First-principles data

[B3LYP-D4/C-PCM] first intermediate in the aqueous cleavage of the Si-H bond of Si(SiH3)(OH)2-H (a cluster model of silicon) by OH⁻, 3 further explicit waters, etchant at 1 mol/L, associative path; at this point: adduct: Si-H bond distance (bond to the leaving group) = 1.570 Å
[transition-state theory on HSE06-D3(BJ)//r²SCAN+rVV10] amorphous HfO2 with 6.7 OH per nm², reaction C6H5S* + H* → PhSH at a full inhibitor layer of benzenethiol (bound by PhSH + OH* → C6H5S* + H2O; 4.2 per nm²), 1.19 nm² cell (remark: r2SCAN+rVV10 missed its lab check on layers' densities and losses; one patch of a glass that a learned potential made; the loss may only thin the layer): log10 of the site-normalised net rate (s⁻¹) at 150 °C, parallel reactions not considered = 0.2, log10 of the site-normalised net rate (s⁻¹) at 250 °C, parallel reactions not considered = 3.7, log10 of the site-normalised net rate (s⁻¹) at 350 °C, parallel reactions not considered = 6.0, log10 of the site-normalised net rate (s⁻¹) at 450 °C, parallel reactions not considered = 7.7
[HISS] an O vacancy near the interface of SiO2 on the polar faces of GaN, 5.8 Å into the amorphous SiO2 from interface 1, the Ga face, (0001), of GaN against SiO2, at a site bonded to 2 Si (remark: one site in one model; not converged with the cell's size; the same calculation in HSE06 missed its lab check): +2/0 trap level above the GaN valence band edge = 2.77 eV
[r²SCAN] amorphous In-Ga oxide (In:Ga = 3:1), In atom (bonded to 6 O; 2.56 Å from the defect) at an O vacancy (charge +2; the missing O was bonded to 4 In and 1 Ga; nearest metals Ga at 2.2 Å, In at 2.2 Å, In at 2.4 Å, In at 2.5 Å and In at 2.6 Å) (remark: not checked against measurements; a learned potential made the glass; includes a lasting rearrangement of the glass; without the cell's charged background, about 0.2 eV higher per unit of positive charge; with the core hole its sign may differ): initial-state In 1s core-level binding energy shift relative to the In average in the defect-free film = 0.28 eV, In 1s binding energy shift without final-state effects, relative to the same atom in the absence of the defect = 0.44 eV
[PBEsol ΔSCF on r²SCAN+rVV10 geometries] clean Ru(0001) surface, P atom (bonded to 3 H, and to Ru of the surface) of intact adsorbed PH3, θ = 0.99 nm⁻² (remark: its lab check passed, but had no case like this; at best metastable, as a reacted form is lower): BE(P 2p3/2) relative to the Fermi edge with single-line experimental calibration = 130.55 eV
[HSE] alpha-quartz silica, Pt in an interstitial position (remark: a lower state may be missing; this method missed its lab check): most positive stable charge state = 2 e, q_min (lowest stable charge state) = -2 e
[HSE06 ΔSCF on r²SCAN+rVV10 geometries] clean amorphous Al₂O₃, surface Al atom (bonded to 4 O, and to Cl of the adsorbate; 1.0 Å below the adsorbate-free surface's top heavy atom) beside reacted SiCl4 (split into Cl2Si (on O) and 2 × Cl (on Al)), θ = 0.90 nm⁻² (remark: its lab check passed, but had no case like this; one small patch, and a learned potential made the glass; its calibration, in a metal, may not carry over; other products may be lower): Al 2p3/2 BE (vs. E_vac of the adsorbate-free surface, one-point calibration to experiment) = 80.71 eV
[PBE0-D3(BJ) on r²SCAN+rVV10 geometries] a-Ta₃N₅, one H2O molecule, site of lowest insertion energy in one supercell, nearest atom of the unperturbed glass 2.05 Å from its center, tightest contact H–N 1.62 Å (remark: not checked against measurements; a learned potential made the glass; bonds of the glass change; for the intact gas, which may also react with the glass): E(host + dissolved gas) − E(host) − E(free gas) = -0.66 eV
[HSE06 on r²SCAN geometries] amorphous 3:1:2 indium-gallium-zinc oxide, O atom (bonded to 1 In, 1 Ga and 2 Zn at 1.88 to 2.35 Å), quenched, defect-free, sample ID 7 (remark: such values missed their lab check; a learned potential made the glass): C_Q (e²qQ/h) of ¹⁷O = 3.28 MHz
[scalar-relativistic r²SCAN] an isolated pair of neutral Na and Mo atoms, lowest electronic state found: E_HOMO at R = 0.5 Å = -4.50 eV, E_HOMO at R = 0.6 Å = -4.09 eV, E_HOMO at R = 0.7 Å = -3.86 eV, E_HOMO at R = 0.8 Å = -3.61 eV, E_HOMO at R = 0.9 Å = -3.22 eV, E_HOMO at R = 1 Å = -3.50 eV
[r²SCAN+rVV10] wz-AlN:Li,P with 8.33% Li and 8.33% P as percentages of all cation sites, zero external stress, random alloy modelled by one Al₄₀Li₄P₄N₄₈ SQS: CN_eff(Al) = 3.8, average length of bonds to Al = 1.873 Å, CN_eff(Li) = 3.7, average length of bonds to Li = 1.996 Å, CN_eff(P) = 3.8, average length of bonds to P = 1.683 Å
[PBE0-D3(BJ)/SMD//B3LYP-D4 with 12 explicit outer waters] the aqueous half-reaction [Sn(OH)5(H2O)]⁻ + 2 H⁺ + 2 e⁻ ⇌ [Sn(OH)3]⁻ + 3 H2O (remark: the method's mean absolute error on like measurements is 0.19 V): standard reduction potential E° versus the standard hydrogen electrode = 0.18 V
[r²SCAN+rVV10] freestanding anatase-phase (I41/amd) TiO₂ nanosheet with (112) faces and 6 cation layers, 1 O replaced by 2 Cl apiece on each surface per 29 Å² cell (remark: not checked against measurements): interlayer relaxation between cation layers 1 and 2 relative to the bulk (numbered from the surface, averaged over both faces) = -1.3 %, interlayer relaxation between cation layers 2 and 3 relative to the bulk (numbered from the surface, averaged over both faces) = 0.4 %, interlayer relaxation between cation layers 3 and 4 relative to the bulk (numbered from the surface, averaged over both faces) = 0.0 %
[HSE] extra O atom at an interstitial site in an Pt(111)/a-SiO₂/Pt(111) sandwich, interface 1, 2.0 Å from the electrode's surface plane, 9.9×10¹³ /cm² (remark: one site in one model; run without spin; only its sign was checked against measurements): electron Schottky barrier shift (positive if the effective work function rises) = 0.35 eV
[r²SCAN] germanium-doped Pca2_1 ZrO₂ (6.25% of cation sites) with the dopants filling neighbouring cation planes perpendicular to the polar c axis successively, σ = 0, Zr₃₀Ge₂O₆₄ cell, lowest unconstrained +P → −P path found for 32 f.u. (remark: not checked against measurements): activation barrier for ferroelectric switching = 1.6 meV per formula unit
[r²SCAN] 4H-SiC (space group P63mc), O on C's site next to a vacancy of Si, on the hexagonal site of C and the quasi-cubic site of Si, net spin 2 μB at charge 0 and 1 μB at charge -1: configuration coordinate displacement ΔQ for the 0/-1 transition = 0.67 amu^½ Å, largest atomic displacement between the 0 and -1 charge states = 0.05 Å
[PBE0-D3(BJ)//ωB97X-D3(BJ)] electron-impact ion-pair formation from gas-phase RhF₂(OH) giving RhF(OH)⁺ and F⁻ (remark: not checked against measurements): thermochemical threshold at 0 K = 9.56 eV
[r²SCAN+rVV10] single Xe atom on a pristine freestanding hexagonal SiO₂ bilayer, in its well within the opening: distance to the membrane center plane = 0.00 Å, Bader charge on Xe = 0.05 e, minimum interatomic distance d_min between guest xenon and the sheet's oxygen = 3.16 Å, minimum interatomic distance d_min between guest xenon and the sheet's silicon = 3.47 Å, in-plane dilation Δr of the opening, as the mean displacement of the closest atoms away from the guest = 0.04 Å, greatest distance by which a membrane atom is displaced = 0.13 Å
[harmonic transition-state theory on rev-vdW-DF2] CH₃CH₂CH₂_ad → CH₃CH₂CH_ad + H_ad on δ-Ni₂Si (100) (Ni-terminated, axes b < a < c) (remark: this method missed its lab check on barriers): lg(k_fwd/s⁻¹) at 200 °C = 7.6, lg(k_fwd/s⁻¹) at 300 °C = 8.6, lg(k_fwd/s⁻¹) at 400 °C = 9.3, log10(k_rev/s⁻¹) at 300 °C, per site at unit coverages = 10.3
[GGA-PBEsol] H-terminated Si₀.₅Ge₀.₅(100)-(2×1) (one H per dimer atom), band of the bend of GeH bonded to Ge and two Si (mixed with the bend of GeH bonded to two Ge and Si; 4 modes per cell), cell area 1.2 nm² (remark: not checked against measurements; one random arrangement of the alloy; rough, from few k-points): IR band intensity per simulation cell (sum over both field directions parallel to the surface) = 1600 km/mol
[HSE] near-interfacial nitrogen vacancy in the Al₂O₃/GaN(0001) system, 6.2 Å deep in GaN from interface 2, the N-polar (0001̄) face of GaN in contact with Al₂O₃, 4-fold Ga coordinated (remark: one site in one model; a metastable level; this method missed its lab check): +3/+2 trap level above the GaN valence band edge = 0.43 eV, trap level (+3/+2) below E_C of GaN = 2.78 eV, defect level (+3/+2) above E_V of a-Al₂O₃ = 1.93 eV, separation between the amorphous Al₂O₃ conduction-band edge and the +3/+2 trap level, E_C − E_t = 3.51 eV, +2/+1 trap level above the GaN valence band edge = 0.35 eV, trap level (+2/+1) below E_C of GaN = 2.86 eV
[PBE0-D3(BJ)//ωB97X-D3(BJ)] gas-phase dissociative electron attachment e⁻ + AlMe3(NHMe2) → AlMe2(NHMe2) + CH3⁻ (remark: not checked against measurements): thermochemical threshold at 0 K = 3.59 eV
[transition-state theory on ωB97M-V//PBE0-D3(BJ)] gas-phase reaction Ge(Me-amd)2 + H2O → Ge(OH)(Me-amd) + HMe-amd, Me-amd: N,N'-dimethylacetamidinato (remark: not checked against measurements; the barrier from the reactants' complex may be much higher): base-10 logarithm of the per-molecule reaction rate in s⁻¹ at 200 °C and p(co-reactant) = 100 Pa = -3.2, base-10 logarithm of the per-molecule reaction rate in s⁻¹ at 300 °C and p(co-reactant) = 100 Pa = -2.3, base-10 logarithm of the per-molecule reaction rate in s⁻¹ at 400 °C and p(co-reactant) = 100 Pa = -1.6
[r²SCAN] O-vacancy defect near the interface of an amorphous SiO₂ film on amorphous InGaZnO₄ (model #2), 2.1 Å into the amorphous InGaZnO4 from interface 2, total charge +1, reaction: H in the O vacancy → the vacancy + H on a nearby anion (remark: one path at one site in one model; an end point may not be fully relaxed; may include a change elsewhere in the stack; the reactants have a lower arrangement; the end differs between HSE06 and r2SCAN; not checked against measurements): energy change of the reaction (products minus reactants) = 0.39 eV
[transition-state theory on r²SCAN+rVV10 (no better than guessing on published processes)] bare Cu(111) versus amorphous SiO2 with 4.1 OH per nm², initial uptake of HfCl4 after the inhibitor tris(dimethylamino)(methyl)silane (100 Pa; a layer with a one-molecule gap in each cell wherever it stays), precursor at 10 Pa (remark: this method missed its lab check on sticking probabilities; first steps on ideal surfaces, not a film's selectivity; one patch of a glass that a learned potential made; the limits are for a further step that takes 1 s or no time; the slab has a lower form; this approach missed its lab check on selectivity; uptake on SiO2 may be too high): lower bound on the uptake rate on Cu(111) relative to that on SiO₂ at 150 °C, as log10 = -3.0, lower bound on the uptake rate on Cu(111) relative to that on SiO₂ at 250 °C, as log10 = -5.5, lower bound on the uptake rate on Cu(111) relative to that on SiO₂ at 350 °C, as log10 = -7.2, upper bound for the uptake rate on Cu(111) relative to that on SiO₂, as log10, at 150 °C = 0.0, upper bound for the uptake rate on Cu(111) relative to that on SiO₂, as log10, at 250 °C = 0.0, upper bound for the uptake rate on Cu(111) relative to that on SiO₂, as log10, at 350 °C = 0.0
[HSE06 on r²SCAN geometries] amorphous InGaZnO₄, Ga atom (bonded to 4 O; to 5 O without the defect; 2.24 Å from the defect) at an O vacancy (charge +2; the missing O was bonded to 3 In and 1 Ga; nearest metals In at 2.2 Å, Ga at 2.2 Å, In at 2.4 Å, In at 2.9 Å and Zn at 3.5 Å) (remark: such values missed their lab check; a learned potential made the glass): ⁷¹Ga quadrupole coupling C_Q (eQV_zz/h) = 7.5 MHz
[GGA-PBEsol] β-Si₃N₄(0001) with 6.0 NH₂/nm² and 6.0 NH/nm², band of the C-H stretch of CH3 bonded to N (mixed with the symmetric C-H stretch of CH3 bonded to N; the 3rd highest in wavenumber of 3 such; 2 modes per cell) at the reacting site after the step N-H* + HfCp(NMe2)3 → N-Hf(C5H5)(NMe2)2* + HNMe2, cell area 1.5 nm² (remark: not checked against measurements; the product may have lower forms; rough, from few k-points): IR band intensity per simulation cell (sum over both field directions parallel to the surface) = 190 km/mol
[LDA] wurtzite GaN with Lu on 8.33% of the cation sites, (0001) film at +3% biaxial strain, one quasi-random Ga44Lu4N48 cell (remark: the same calculation in r2SCAN+rVV10 missed its lab check): in-plane optical dielectric constant (perpendicular to c) = 6.10, high-frequency dielectric constant parallel to the c axis = 6.10
[r²SCAN] amorphous indium zinc oxide with an atomic In:Zn ratio of 1:2, interstitial H (charge +1) (remark: not checked against measurements; a learned potential made the glass; without the cell's charged background, about 0.2 eV higher per unit of positive charge; with the core hole its sign may differ; some sites aren't minima in HSE06; some sites include a lasting rearrangement of the glass): initial-state O 1s binding energy shift (averaged over non-hydroxyl O within 4 Å of the defect, relative to the same atoms in the defect-free structure, mean of 8 sites) = 0.11 eV, initial-state O 1s BE shift (avg. over non-OH O within 4 Å of the defect vs. same atoms without it, min. of 8 sites) = -0.02 eV, initial-state chemical shift of the O 1s binding energy (average for O up to 4 Å from the defect, OH groups excluded, relative to their own defect-free values, upper end of the range over 8 sites) = 0.16 eV
[r²SCAN-D4//rev-vdW-DF2] solid Hf(C5H5)3, molecular crystal, space group P63/m, 2 formula units per primitive cell (remark: the same calculation in rev-vdW-DF2 missed its lab check on differences between like compounds): static energy of sublimation ΔE_sub, phonons and molecular vibrations excluded = 108.8 kJ/mol, subl. enthalpy (298 K, ΔE_static − 2RT approximation) = 103.9 kJ/mol, D4 vdW part of the vibrationless sublimation energy = 62.5 kJ/mol
[r²SCAN + SOC] 1212-type TlSr₂CaCu₂O₇, r2SCAN-optimized geometry: resistivity–mean free path product for transport along a, constant-λ approximation = 26.3 ×10⁻¹⁶ Ω m², ρλ along the c axis at constant λ = 363 ×10⁻¹⁶ Ω m², ρ×λ figure of merit (constant mean free path, from the isotropic average of the conductivity tensor) = 38.0 ×10⁻¹⁶ Ω m²
[r²SCAN-D4//ωB97X-D3(BJ)] intermediate of the gas-phase reaction MoOCl4 + Si(OSiH3)3 → MoCl4 + Si(O)(OSiH3)3, doublet, with both the old and the new bonds; second reactant: a molecular model of an E′ centre, which is a threefold Si with an unpaired electron; surface modeled: silica (remark: not checked against measurements): ΔH_298 with respect to the isolated reactants = -306.4 kJ/mol